DFT results

Within r2SCAN, B on C's site next to P on Si's site in 3C-SiC (F-43m) (in its lowest form at each charge) (remark: not checked against measurements) is found to have a lowest principal value of the elastic dipole (positive if it expands the crystal) (charge 0) of 3.5 eV, a middle principal value of the elastic dipole (positive if it expands the crystal) (charge 0) of 3.5 eV and a highest principal value of the elastic dipole (positive if it expands the crystal) (charge 0) of 3.8 eV.